Simulation summary

When CoCu4Al7 in Cmm2 is calculated with DFT-LDA, the volume is 13 Å³ per atom. We ran HSE06+D3 on monoclinic HgN₃ in P2₁/c, no. 14 (under 1.5 GPa) and found that its volume is 16 Å³ per atom. When PdTe2 in P-3m1 (+0.75% shear strain between [0001] and [1-100]) is calculated with r2SCAN+SOC (remark: doubtful), the mean Fermi velocity is 5.919 10⁵ m/s. We ran HSE06@PBE on triclinic TeBr in P1̄, no. 2 (fixed TeI cell) and found that its calculated band gap is 1.5 eV. We ran DFT (r2SCAN) on monoclinic Al₂TaNbO₈ in Cm, no. 8 (biaxially strained by -2% in the (100) plane) and found that its volume is 12 Å³ per atom. We ran DFT (r2SCAN) on Ag5RhPt2 in P3m1 and found that its density of states within about 0.2 eV of the Fermi level is 0.603 states/eV per atom and its spin polarisation near the Fermi level is -17.19 %. When orthorhombic Cd₂STe in Pmc2₁, no. 26 is calculated with WC, the calculated smallest direct gap is 0.573 eV. When SnGa4S7 in Pc (+2% biaxial strain in the (001) plane) is calculated with DFT (PBEsol), the mean electron mass is 0.34 electron masses.